Calculated properties

When trimethylsiloxy-functionalized α-cristobalite SiO<sub>2</sub>(101) (2.4 OSiMe3 and 2.4 OH per nm²) with adsorbed SiCl<sub>4</sub> (intact molecule, surface coverage 0.61 nm^-2) is calculated with ωB97M-V//r2SCAN+rVV10 (remark: not checked against measurements; distant slab atoms move, so it may depend on the cell's size; one of several forms of this termination), the E<sub>ad</sub> (negative values indicate attraction to the surface) is -0.44 eV. We ran harmonic transition-state theory on r2SCAN+rVV10//rev-vdW-DF2 on SiCl<sub>3</sub>CH<sub>3</sub>* → CH<sub>3</sub>* + SiCl<sub>3</sub>* on Si-terminated tetragonal WSi<sub>2</sub>(112) (remark: the same calculation in rev-vdW-DF2 missed its lab check on barriers; only an estimate, as no saddle converged) and found that its log10 of the forward rate coefficient in s⁻¹ at 200 °C is -10.1, its log10 of the forward rate coefficient in s⁻¹ at 300 °C is -6.1, its log10 of the forward rate coefficient in s⁻¹ at 400 °C is -3.2, its log10 of the reverse reaction rate per site in s⁻¹ at unit coverages and 300 °C is -17.2 and its log10 of the reactive sticking probability at 300 °C is -18.5. When the reaction [C11H19O2]* + Hf(NMe2)4 → NMe2* + [C11H19O2]Hf(NMe2)3 (Hf(NMe2)4 = tetrakis(dimethylamido)hafnium) at a full inhibitor layer of 2,2,6,6-tetramethyl-3,5-heptanedione (enol) (bound by Hthd + NH2* → C11H19O2* + NH3; 1.7 per nm²) on a-Si<sub>3</sub>N<sub>4</sub> with 4.3 NH<sub>2</sub>/nm² and 4.3 NH/nm² (1.16 nm² slab cell, gas phase at 10 Pa) is calculated with transition-state theory on rev-vdW-DF2//r2SCAN+rVV10 (remark: not checked against measurements; from a constrained structure, not a true saddle; its edge-sharing tetrahedra may be unusually reactive; one patch of a glass that a learned potential made; the slab has a lower form; with estimated vibrations), the common logarithm of the forward reaction rate coefficient (per second, from the adsorbed state) at 250 °C is -60.0. We ran ωB97M-V//r2SCAN+rVV10 on the reaction Hf(OCH3)3* + F* + Si(CH3)3(OCH3)(g) → Hf(OCH3)4* + SiF(CH3)3(g) at a top Hf atom (originally bonded to 5 F and 1 O) on amorphous HfO2 with 6.7 F per nm² (1.19 nm² cell) (remark: not checked against measurements; one patch of a glass that a learned potential made; the surface is metastable, as it has a lower form) and found that its energy change on ligand uptake is -0.27 eV. We ran r2SCAN+rVV10//rev-vdW-DF2 on solid Mo(C9H15N2Si)2O2 (C9H15N2Si has SMILES Cc1cccc([N-][Si](C)(C)C)n1) (molecular solid, space group: P21/c, formula units per primitive cell: 4) (remark: the same calculation in rev-vdW-DF2 missed its lab check on differences between like compounds) and found that its electronic sublimation energy (no vibrational corrections) is 168.4 kJ/mol and its sublimation enthalpy at 298 K, estimated as the static lattice energy magnitude minus 2RT is 163.4 kJ/mol. When the dissociation of Ti(cyclo[CCHCHCHCH])Cl<sub>3</sub>* into TiCl<sub>3</sub>* and cyclo[CCHCHCHCH]* on N/Ti-terminated TiN(100) is calculated with RPBE//rev-vdW-DF2 (remark: close to its periodic image, so may depend on the cell's size), the energy barrier for the surface reaction from the adsorbed initial state is 1.92 eV. We ran DFT-r2SCAN on substitutional N on the O site in amorphous In-Zn-O (In:Zn = 1:1) (O site, original bond lengths Zn–O 1.96 Å, In–O 2.09 Å, In–O 2.14 Å, Zn–O 2.22 Å) (remark: a learned potential made the glass; not checked against measurements, and a related check on crystals missed; a single hole may be bound too weakly; one site in one model; in a larger cell the conduction band may take its electrons) and found that its (0/1-) thermodynamic transition level below the conduction band edge is -0.11 eV and its (0/1-) thermodynamic transition level above the valence band edge is 1.10 eV. We ran DFT-PBEsol on randomly placed P atoms on Si sites in CoSi2 (Fm-3m) (12.1 per 100 lattice sites, or 18% of the Si sites) and found that its rms displacement u<sub>rms</sub> of atoms from their lattice sites is 0.06 Å and its largest principal strain against the perfect crystal at equal volume (in any cell, uncertain by up to 2 points) is 0.3 %. We ran DFT-r2SCAN on H trapped at a vacancy of Al in Mo<sub>3</sub>Al (Pm-3n, #223) (remark: not checked against measurements) and found that its common logarithm of the vacancy content per matrix atom that puts half of the H in H–vacancy complexes at 100 °C is -13.8, its common logarithm of the vacancy content per matrix atom that puts half of the H in H–vacancy complexes at 400 °C is -7.9 and its common logarithm of the vacancy content per matrix atom that puts half of the H in H–vacancy complexes at 800 °C is -5.2. When (Mg, Ta) co-doped monoclinic HfO<sub>2</sub> (P21/c) with 6.25% Mg and 12.5% Ta on the cation sites (fully relaxed Hf<sub>26</sub>Ta<sub>4</sub>Mg<sub>2</sub>O<sub>64</sub> supercell, one special quasi-random structure) is calculated with DFT-PBEsol (remark: not checked against measurements), the average high-frequency dielectric constant ε<sub>∞</sub> is 5.01. When a C atom (bonded to H, 2 C and Mg, and to Ir of the surface) of intact adsorbed MgCp2 on Ir(111), with a quarter layer of O in fcc hollows (2×2) (coverage 0.98 per nm²) is calculated with r2SCAN ΔSCF on r2SCAN+rVV10 geometries (remark: its lab check passed, but had no case like this; partly dissociated, with a bond stretched by over 18%), the C 1s core-level binding energy (CLBE, Fermi-level reference, aligned to one measured peak) is 283.94 eV. We ran r2SCAN-D4//PBE0-D3(BJ) on the gas-phase reaction [TaF5]2 → 2 TaF5 (remark: not checked against measurements) and found that its 298 K dissociation enthalpy is 100.7 kJ/mol. We ran r2SCAN+rVV10 on Mo on Cd's site in wurtzite CdS (P63mc) (remark: the spin is unsure) and found that its no. of unpaired e⁻ (charge +2) is 2, its no. of unpaired e⁻ (charge +1) is 3, its Mo local moment for q = +2 (PAW sphere) is 1.57 Bohr magnetons and its Mo local moment for q = +1 (PAW sphere) is 2.29 Bohr magnetons. When Gd,Ti-codoped t-HfO<sub>2</sub> (P42/nmc) with 6.25% Gd and 3.12% Ti on the cation sublattice and 1.56% of O sites vacant for charge compensation (fully relaxed Hf<sub>29</sub>Gd<sub>2</sub>TiO<sub>63</sub> supercell, one special quasi-random structure) is calculated with DFT-r2SCAN (remark: the same calculation in r2SCAN+rVV10 missed its lab check), the energy above the polar orthorhombic phase (Pca2_1) is 25.3 meV per formula unit. We ran r2SCAN+rVV10 on polar o-Hf<sub>0.5</sub>Zr<sub>0.5</sub>O<sub>2</sub> with 6.25% of the cations replaced by Cr and 1.56% of the O sites left vacant as compensation (fully relaxed Hf<sub>15</sub>Zr<sub>15</sub>Cr<sub>2</sub>O<sub>63</sub> supercell, one special quasi-random structure) and found that its effective coordination number of O is 3.4 and its average bond length of O is 2.124 Å. When AlH3 adsorbed on Al-terminated Al3Ti(110) is calculated with detailed balance with unit sticking on optB88-vdW//rev-vdW-DF2 (remark: the same calculation in rev-vdW-DF2 missed its lab check on binding energies), the log10 k<sub>des</sub>(200 °C) in s⁻¹ is -2.5, the log10 k<sub>des</sub>(300 °C) in s⁻¹ is 0.8 and the log10 k<sub>des</sub>(400 °C) in s⁻¹ is 3.1. When the reaction Mo(CH2CHCH2)Cp(CO)2* → Mo(CH2CHCH)Cp(CO)2* + H* on Mo(110) is calculated with r2SCAN+rVV10//rev-vdW-DF2 (remark: this method puts whole depositions too far uphill), the energy change of the surface reaction, each species adsorbed on its own is -1.17 eV. When the aqueous conversion of [Cu(C2H3O2)(H2O)] (linear, singlet, ligand bound by 1 carboxyl O) to [Cu(C2H3O2)(H2O)2] (T-shaped, singlet, ligand bound by 1 carboxyl O) (balanced by liquid water; ligand, in any protonation state: acetate) is calculated with ωB97M-V/SMD//B3LYP-D4 with no outer waters (remark: not checked against measurements), the Gibbs energy change under standard-state conditions at 25 °C is 5.5 kJ/mol. We ran LAK on r2SCAN geometries on a Zn atom (bonded to 4 O; 3.24 Å from the defect) at interstitial H (charge -1; as H on metal; nearest metals Zn at 1.7 Å, Ga at 1.8 Å, Zn at 2.2 Å, Ga at 2.9 Å and Ga at 3.1 Å) in low-density amorphous structure of InGaZnO<sub>4</sub> at 5.53 grams per cubic centimetre (remark: such values missed their lab check; a learned potential made the glass; usually not the lowest form at this charge) and found that its ⁶⁷Zn quadrupole coupling constant (C_Q) is 30.4 MHz. When an adlayer of NO on Mo/N-terminated β-Mo2N(001) (1.08 nm² cell) is calculated with rev-vdW-DF2 (remark: the surface itself rearranges; lies above a mixture of thinner and denser layers in rev-vdW-DF2), the work function Φ at 13.0 nm⁻² is 6.33 eV and the layer-averaged Bader charge of the adsorbates at a surface density of 13.0 nm⁻² is -0.55 e. We ran transition-state theory on r2SCAN+rVV10 on the reaction Si-O + H2O → Si-OH + H-O of one molecule with one Si-O bond in Si<sub>32</sub>P<sub>4</sub>O<sub>74</sub> model of phosphosilicate glass with one phosphorus atom per eight silicon atoms (one typical bond, r = 1.62 Å, θ(Si–O–Si) = 137°, nearest neighbors of attacked Si: 4 O, of leaving O: 2 Si) (remark: not checked against measurements; the glass is a bond-switching model; may be several orders of magnitude too high; includes a lasting rearrangement of the glass; no tunnelling or back reaction) and found that its log10 per-bond rate (s⁻¹, equilibrated with 1 bar of gas, 25 °C) is -17.7. We ran DFT-r2SCAN on W_Ni at the Σ3 (112)[1-10] STGB in CsCl-type NiAl (lowest-energy site, one solute atom per 0.80 nm²) and found that its smallest W-Al spacing around the W solute is 2.51 Å, its smallest W-Ni spacing around the W solute is 2.80 Å, its Bader charge of the tungsten solute is -3.11 e, its Hirshfeld spin moment of the W solute is 0.00 Bohr magnetons and its W solute Voronoi volume is 13.1 Å³. We ran DFT-r2SCAN on a Zn atom (bonded to 3 O and 1 H; to 4 O without the defect; 1.80 Å from the defect) at interstitial H (charge -1; as H on metal; nearest metals Zn at 1.6 Å, Zn at 1.8 Å, Zn at 1.8 Å, Zn at 2.5 Å and Zn at 3.3 Å) in amorphous In-Zn oxide (In:Zn = 1:3) (remark: not checked against measurements; a learned potential made the glass; usually not the lowest form at this charge; without the cell's charged background, about 0.2 eV higher per unit of positive charge; with the core hole its sign may differ) and found that its initial-state chemical shift of the Zn 1s binding energy from its mean in the defect-free film is 0.55 eV and its initial-state chemical shift of the Zn 1s XPS binding energy from the same atom's defect-free value is 0.21 eV. We ran DFT-r2SCAN on vacant O site near the junction of SiO<sub>2</sub> with the (001) surface of Si (0.0 Å into the Si from interface 1, total charge 0, reaction: Si-Si + HF → Si-F + H-Si) (remark: one path at one site in one model; an end point may not be fully relaxed; more than one step, with one saddle converged; not checked against measurements) and found that its transition-state energy, E<sub>TS</sub>, with the bare neutral site and HF in the gas phase as the energy zero is 1.32 eV. When GeH4 adsorbed on amorphous Al2O3 with 7.2 OH per nm² (1.11 nm² cell) is calculated with rev-vdW-DF2//r2SCAN+rVV10 (remark: not checked against measurements; includes a surface proton's move; one patch of a glass that a learned potential made; the slab has a lower form), the energy of molecular adsorption, with negative values meaning bound is -0.33 eV. When the model's 2 Hf atoms bonded to five O and two Mo in the monoclinic HfO2(010) in a stack of monoclinic HfO2(010) between Mo(110) electrodes is calculated with PBEsol on r2SCAN geometries (remark: atoms' shifts narrowly missed their lab check; one small model of the interface; the shift's zero is unsure by a few tenths of an eV; the frozen core made Hf's shifts 21% too large in test molecules), the mean ΔE<sub>B</sub>(Hf 4f) (initial state, relative to mean E<sub>B</sub> at 3–5.5 Å from the metal in monoclinic HfO<sub>2</sub>(010)) is -0.26 eV, the minimum initial-state (IS) core-level shift ΔE<sub>IS</sub> of Hf 4f, with the mean binding energy 3 to 5.5 Å away from the metal in monoclinic HfO<sub>2</sub>(010) taken as zero is -0.32 eV and the max ΔBE_initial(Hf 4f) vs. the m-HfO<sub>2</sub>(010) average at 3–5.5 Å from the metal is -0.20 eV. We ran r2SCAN+rVV10 on an isolated slab with 6 metal-atom layers built from bulk P21/c Hf<sub>0.5</sub>Zr<sub>0.5</sub>O<sub>2</sub> in the (100) orientation (alternate-plane Hf/Zr ordering, ε<sub>biaxial</sub> = -1.5%, bare surfaces) (remark: not checked against measurements; the k-mesh can miss a band edge) and found that its χ (bulk CBM, two-surface average) is 3.38 eV. When a Ta atom (bonded to 5 N) of intact adsorbed Ta(NMe2)5 on clean Si(100)-p(2×2) surface with asymmetric dimers (0.85 nm⁻² coverage) is calculated with r2SCAN on r2SCAN+rVV10 geometries (remark: partly dissociated, with a bond stretched by over 18%; at best metastable, as a reacted form is lower; less sure, as electrons probably drifted into a level that the hole pulls down), the final-state partial charge on Ta from Bader analysis, including the charge of the core hole is 2.04 e and the gain in QTAIM electron population of the adsorbate due to the core hole (exaggerates the charge transfer) is 0.67. We ran r2SCAN on HSE06 geometries on the (H<sub>i</sub>–F<sub>O</sub>) defect complex in monoclinic ZrO<sub>2</sub> (charge +1, spin 1/2, on the O site with 3 Zr at a mean 2.09 Å, about C1 symmetry, nucleus: O with 4 Zr at 2.11 to 2.31 Å, 2.11 Å from the atom with the most spin) (remark: this charge is never the stable one) and found that its electric quadrupole interaction constant eQV_zz/h of O-17 is 0.41 MHz and its ∫(ρ↑ − ρ↓) dV over the atom's Voronoi cell is 0.077 electrons. When an O atom (bonded to 1 In, 1 Ga and 1 Zn; 2.72 Å from the defect) at an O vacancy holding one H (charge -1; as H on metal; the missing O was bonded to 3 In and 1 Zn; nearest metals In at 1.7 Å, In at 2.1 Å, In at 2.5 Å, In at 2.7 Å and Zn at 3.7 Å) in amorphous 3:1:2 indium-gallium-zinc oxide is calculated with HSE06 on r2SCAN geometries (remark: such values missed their lab check; a learned potential made the glass; it may ionize in a larger cell; metals trap two of the electrons, and in HSE06 such forms are almost never as stable as charge +1), the ¹⁷O C_Q is 5.74 MHz. We ran DFT-r2SCAN on H diffusion in bulk hcp Ru (remark: this method missed its lab check) and found that its migration barrier of the interstitial H is 0.52 eV. When a Zn atom (bonded to 4 O; 3.95 Å from the defect) at an O vacancy (charge +2; the missing O was bonded to 3 In and 1 Zn; nearest metals In at 2.1 Å, In at 2.2 Å, Zn at 2.4 Å, In at 2.8 Å and Zn at 3.5 Å) in amorphous In-Ga-Zn oxide (In:Ga:Zn = 1:1:2) is calculated with DFT-r2SCAN (remark: not checked against measurements; a learned potential made the glass; includes a lasting rearrangement of the glass; without the cell's charged background, about 0.2 eV higher per unit of positive charge; with the core hole its sign may differ), the initial-state chemical shift of the Zn 1s binding energy from its mean in the defect-free film is -0.07 eV and the initial-state chemical shift of the Zn 1s XPS binding energy from the same atom's defect-free value is -0.12 eV.